Compound  Symmetry  System  Functional  Remark  Result
SrBi3  -  (111) film, about 12 Å thick  PBE+D3(BJ)  -  WF 3.89 eV
Sn2S3Se  Ima2  -  DFT (PBE)  -  cell parameter a 7.618 angstrom; unit-cell parameter b 10.66 angstrom; lattice parameter c 7.488 angstrom; crystallographic density Dx 4.509 g/cm³; average nearest-neighbor distance ⟨dNN⟩ 2.624 angstrom; mean separation ⟨d⟩ between selenium and its 3 closest neighbors 2.722 angstrom
Ga2TeSe  Cm, #8  sheet, 2 monolayers  r²SCAN+D3(BJ)  -  average nearest-neighbor distance ⟨dNN⟩ 2.484 angstrom; thickness t measured between outermost atomic centres 12.47 angstrom; mean interlayer d-spacing 7.385 angstrom
(100)-oriented tetragonal lanthanum oxide chloride surface  -  slab thickness = 4.1 Å  DFT (PBE)  doubtful: it includes the strain energy of another functional's geometry  surface formation energy 0.51 J/m²
(001)-oriented aluminium surface  Fm-3m, #225  slab thickness = 10.0 Å  DFT-LDA  -  average DOS within approximately ±0.2 eV of the Fermi level 0.470 states/eV per atom
(11-20)-oriented In3P2As surface  P3m1, #156  slab thickness = 6.3 Å  MACE-MPA-0 (machine-learned potential)  -  surface formation energy 0.53 J/m²
TaNbC2  P1, #1  -  DFT (PBEsol)  -  average DOS within approximately ±0.4 eV of the Fermi level 0.330 states/eV per atom
tetragonal double perovskite Sr2GaSbO6  -  V_{O}^{0} center (4-fold site), 40-atom supercell, referenced to the pure elements  RPBE  doubtful: it includes the strain energy of another functional's geometry  energy of formation 3.05 eV